[r2SCAN+rVV10] Ag2CdSiTeS3 in Cm: modulus of rigidity = 16 GPa, Young's modulus = 43 GPa
[r2SCAN] Ta8Fe in #148: modulus of rigidity = 52 GPa, Young's modulus = 143 GPa
[PBEsol] SrZnBi2 in I4/mmm: modulus of rigidity = 19 GPa, Young's modulus = 48 GPa
[PBEsol] WC-type NbN: modulus of rigidity = 226 GPa, Young's modulus = 555 GPa; vs experimental value: NbN (phase not stated): shear modulus 156 GPa (isotropic average); NbN (ε, hexagonal, P63/mmc): Young's modulus 480 GPa
[r2SCAN] NaBiS2 in R-3m: modulus of rigidity = 28 GPa, Young's modulus = 70 GPa
[r2SCAN] MgPd5Si in #123: modulus of rigidity = 53 GPa, Young's modulus = 143 GPa
[r2SCAN] Pd5SnP in #123: modulus of rigidity = 44 GPa, Young's modulus = 122 GPa
[r2SCAN] LaPdCd in #189: modulus of rigidity = 25 GPa, Young's modulus = 67 GPa
[r2SCAN] Hf15MoO32 in #8: modulus of rigidity = 102 GPa, Young's modulus = 268 GPa
[r2SCAN] Sr6In2O in #225: modulus of rigidity = 11 GPa, Young's modulus = 29 GPa
[r2SCAN] Nd3Ni3Bi4 in #220: modulus of rigidity = 30 GPa, Young's modulus = 79 GPa
[r2SCAN+rVV10] MnGe2Se4 in P-1: modulus of rigidity = 18 GPa, Young's modulus = 45 GPa
[r2SCAN+rVV10] α-Zn3P2 in P42/nmc: modulus of rigidity = 39 GPa, Young's modulus = 101 GPa; vs experimental value: Young's modulus 76.4 GPa (polycrystal, ultrasonic wave velocities)
[r2SCAN] Ca3Ti2O7 in Cmc21: modulus of rigidity = 79 GPa, Young's modulus = 202 GPa
[r2SCAN] HoZrAl4 in #216: modulus of rigidity = 88 GPa, Young's modulus = 206 GPa
[r2SCAN] In2SeS2 in Cc: modulus of rigidity = 14 GPa, Young's modulus = 34 GPa